Calculated properties

CsBe4P3 in P4/mmm, tetragonal, +1% uniaxial strain along [100] / GGA-PBEsol / mean atomic volume 16.7 Å^3/atom